DFT results

Compound	Symmetry	Theory	Volume [Å³ per atom]
Pb3W2O9	C2	r²SCANh	14